DFT results

YNi4Ga2Al (space group R-3m) was studied in SevenNet-l3i5 (machine-learned potential), where its average volume per atom equals 14.4 A^3/atom.
In at the Zn position in HfPd₉Zn₂ (space group P4/mmm) (substitution level 1/4) was studied in LDA (remark: doubtful: it includes the strain energy of another functional's geometry), where its energy of substitution equals -0.59 eV.
A film, in (10-10) orientation, of CrIr₅ (thickness ≈ 12 Å, indexed as {11-20} in the underlying hexagonal cell, Co substituted for the outermost Ir) was studied in r²SCAN, where its electron spin polarization in an energy window around EF equals -2.57 % and its maximum site-projected spin moment equals 2.625 μB.
The (001) face of Pd₈AuSn₂ (space group C2/m) (12.1 Å thick layer) was studied in LDA (remark: doubtful: it includes the strain energy of another functional's geometry), where its E_surf equals 1.73 J/m².
Within AM05, neutral antisite Ga on the In sublattice in InGa₂Te₄ (space group I-4) (35 atoms/cell) is found to have an electronic density of states near the Fermi level (within about 0.4 eV) of 0.492 states/eV per atom.
MoVS3Se (space group Cm) was studied in vdW-DF3-opt1, where its electronic density of states near the Fermi level (within about 0.4 eV) equals 0.552 states/eV per atom.
The (11-20) face of Ba₂PtGa (space group R3m) (4.5 Å thick layer) was studied in rev-vdW-DF2, where its electronic density of states near the Fermi level (within about 0.2 eV) equals 0.652 states/eV per atom.
In at the Ge position in Ge₃P₄ (space group P-43m) (substitution level 1/24) was studied in r²SCAN+SOC, where its calculated largest eigenvalue gap in the neighborhood of the Fermi level equals 0.345 eV and its calculated gap between the highest occupied and lowest unoccupied levels equals 0.000 eV.
Zr at the vanadium position in VCoAs (space group Pnma) (substitution level 1/8) was studied in GGA-PBEsol, where its lattice parameter along the a axis equals 5.990 Å, its lattice constant b equals 3.681 Å, its unit-cell parameter c equals 6.889 Å, its average nearest-neighbor distance at the 15-coordinate dopant site equals 2.842 Å and its relative change in volume per atom equals 2.526 %.
Sb at the Ge position (next to 1 Ge, 4 Hf and 4 Ta) in Hf₂Ta₃Ge₄ (space group P2₁/c) (substitution level 1/16) was studied in r²SCAN, where its energy of substitution equals 1.48 eV.
Within GGA-PBEsol, the (100) surface of B19 MoRh (space group Pmma) (13.1 Å film) is found to have a mean NN distance of 2.604 Å, a distance between the top and bottom atomic planes of the slab of 10.92 Å and a shortest interatomic distance of 2.565 Å.
The (101) face of Nb₂Cu (space group I4/mcm) (9.5 Å thick layer) was studied in r²SCAN+SOC (remark: doubtful: it includes the strain energy of another functional's geometry), where its E_surf equals 2.43 J/m².